formula & space group & system & theory & result \\
\hline
zinc-blende ZnS & - & (001) in-plane biaxial strain of -1.2% & DFT (PBE) & energy relative to the unstrained cell 1.901 meV/atom; mean in-plane stress, positive in tension -1.096 GPa \\
ceria (cerium(IV) oxide) & Fm-3m & (001) in-plane biaxial strain of +2% & DFT (r2SCAN) & energy relative to the unstrained cell 12.17 meV/atom; mean in-plane stress, positive in tension 7.684 GPa \\
ordered Ge₀.₂₅Si₀.₇₅ & Fmm2 & uniaxial [100] strain of +2% & RPBE & energy relative to the unstrained cell 4.037 meV/atom; uniaxial stress, positive in tension 2.814 GPa \\
cubic indium(III) phosphide & F-43m & +1.5% (111) biaxial strain, out-of-plane dimension fixed & PBEsol+D3(BJ) & energy relative to the unstrained cell 5.690 meV/atom; mean in-plane stress, positive in tension 2.463 GPa \\
wurtzite zinc(II) oxide & P6₃mc & (0001) in-plane biaxial strain of -2.4% & DFT (PBE) & energy relative to the unstrained cell 9.804 meV/atom; mean in-plane stress, positive in tension -5.245 GPa \\
body-centered cubic wolfram & - & (111) in-plane biaxial strain of -2% & MACE-MPA-0 (machine-learned potential) & energy relative to the unstrained cell 24.02 meV/atom; mean in-plane stress, positive in tension -12.39 GPa \\
metallic lithium & Im-3m & (001) in-plane biaxial strain of +0.8% & MEAM (force field) & energy relative to the unstrained cell 0.573 meV/atom; mean in-plane stress, positive in tension 0.311 GPa \\
omega-phase titanium & - & (0001) in-plane biaxial strain of -0.5% & MEAM (force field) & energy relative to the unstrained cell 0.671 meV/atom; mean in-plane stress, positive in tension -1.222 GPa \\
zinc-blende aluminium arsenide & - & uniaxial [110] strain of +1.5% & DFT-LDA & energy relative to the unstrained cell 1.670 meV/atom; uniaxial stress, positive in tension 1.591 GPa \\
α-Sn & Fd-3m & -1% biaxial strain in the (001) plane & PET-OMAD-S (machine-learned potential) & energy relative to the unstrained cell 1.306 meV/atom; mean in-plane stress, positive in tension -0.587 GPa \\
zinc-blende carborundum & - & uniaxial [110] strain of -2% & PET-OMat-S (machine-learned potential) & energy relative to the unstrained cell 6.321 meV/atom; uniaxial stress, positive in tension -9.686 GPa \\
sodium indate & R-3m & (0001) in-plane biaxial strain of +3.6% & DFT-LDA & energy relative to the unstrained cell 26.07 meV/atom; mean in-plane stress, positive in tension 9.156 GPa \\